HSE06 + Boltzmann transport with a constant mean free path run on orthorhombic Ba2Cu3P4 in Ibam, r2SCAN structure, axes c < a < b (remark: the same calculation in r2SCAN missed its lab check) finished: effective carrier density derived from the magnitude of the averaged Hall coefficient at 295 K = 0.632 ×10²² cm⁻³, μH/λ at 295 K (mean free path λ in nm) = 3.30 cm2/V·s
r2SCAN+rVV10 run on amorphous HfO2 with 6.7 OH per nm², HfI4 adsorbed on a full inhibitor layer of acetylacetone (enol) (bound by Hacac + OH* → C5H7O2* + H2O; 3.3 per nm²), 1.19 nm² cell (remark: one patch of a glass that a learned potential made; the adsorbed precursor has a lower state, perhaps behind a barrier) finished: shortest iodine–hydrogen distance, from the molecule to an inhibitor = 3.11 Å, height of the precursor's Hf relative to the undisturbed layer's topmost non-H atom = 2.3 Å, Bader net charge of the adsorbate = 0.03 e
LAK on r2SCAN geometries run on a-GaZnO (Ga:Zn = 1:1), O atom (neighbours Ga at 1.83 Å (which has 4 O), Zn at 2.00 Å (4 O), Zn at 2.04 Å (4 O), Ga at 2.21 Å (4 O); 3.37 Å from the defect) at an O vacancy (charge +1; the missing O was bonded to 2 Ga and 1 Zn; nearest metals Ga at 1.8 Å, Zn at 2.0 Å, Ga at 2.7 Å, Ga at 3.5 Å and Ga at 3.6 Å) (remark: not checked against measurements; a learned potential made the glass; this form is never the stable one in HSE06) finished: ¹⁷O isotropic hyperfine coupling constant = -43.0 MHz, principal ¹⁷O HFCC (smallest in magnitude) = -34.8 MHz, intermediate-magnitude principal component of the oxygen-17 hyperfine interaction = -35.1 MHz, largest-magnitude ¹⁷O A-tensor principal component = -59.1 MHz
HSE06 on r2SCAN geometries run on a-InGaO (In:Ga = 1:1), O atom (bonded to 3 In; 3.31 Å from the defect) at interstitial H (charge +1; as a hydroxyl; nearest metals Ga at 2.4 Å, In at 2.7 Å, Ga at 2.8 Å, In at 2.9 Å and In at 3.1 Å) (remark: such values missed their lab check; a learned potential made the glass; includes a lasting rearrangement of the glass) finished: ¹⁷O quadrupolar coupling constant C_Q = 4.14 MHz
harmonic transition-state theory on RPBE//rev-vdW-DF2 run on the reaction SiH4* + Br* → SiH3* + HBr* on Si-terminated C54-TiSi2(111) finished: log10(k_rev/s⁻¹) at 300 °C, per site at unit coverages = 9.1
r2SCAN meta-GGA run on amorphous phase of InGaZnO4 (3 K/ps quench), Ga atom (bonded to 4 O at 1.84 to 1.86 Å), defect-free, quenched sample 1 (remark: such values missed their lab check; a learned potential made the glass) finished: nuclear quadrupole coupling constant C_Q of ⁷¹Ga = 18.3 MHz, asymmetry ηQ of the quadrupole coupling tensor = 0.58
r2SCAN meta-GGA run on amorphous In2O3 (a-In2O3), In atom (with a share of the trapped electrons; neighbours O at 2.05, 2.20, 2.30 and 2.50 Å; nearest metal In at 2.90 Å; 3.86 Å from the defect) at interstitial H (charge -1; as a hydroxyl; nearest metals In at 2.7 Å, In at 2.9 Å, In at 2.9 Å, In at 3.0 Å and In at 3.2 Å) (remark: a learned potential made the glass; the structure isn't a minimum in HSE06; it may ionize in a larger cell; metals trap two of the electrons, and in HSE06 such forms are almost never as stable as charge +1; includes a lasting rearrangement of the glass) finished: s-electron gain inside the atomic sphere vs. the same atom with no defect = 0.14
DFT (PBEsol) run on fluorite-type AuGa2 finished: lattice constant a = 6.085 Å; vs experiment: a = 6.076 Å (C1)
r2SCAN with HSE06 band edges run on Ge-I, substitutional copper (Cu_Ge) (remark: an unsure finite-size correction; spin-orbit coupling matters here, and is left out; less sure for a partly filled d or f shell; a charge may not be stable; this method missed its lab check) finished: transition level ε(2−/3−) measured from the VBM = 0.75 eV, transition level ε(2−/3−) measured down from the CBM = 0.01 eV
ωB97M-V//ωB97X-D3(BJ) run on O⁺ fragment ion production via e⁻ + SO2 → SO + O⁺ + 2e⁻ in the gas phase (remark: not checked against measurements) finished: Eth (thermochemical, 0 K) = 19.31 eV
HISS run on an O vacancy in amorphous In-Zn oxide (In:Zn = 1:5), mean over sites (remark: a learned potential made the glass; not checked against measurements) finished: minimum one-hop energy barrier for vacancy migration, charge +2 = 0.66 eV
rev-vdW-DF2 run on RhCl(PF3) adsorbed on Rh(211) (remark: some starts fell apart, so it may be short-lived) finished: shortest bond from adsorbate Rh to surface Rh = 2.61 Å, closest Cl(ads)–Rh(surf) contact = 2.33 Å, d_Rh–Cl of the adsorbed species = 2.43 Å, d_Rh–P of the adsorbed species = 2.15 Å, d_F–P of the adsorbed species = 1.58 Å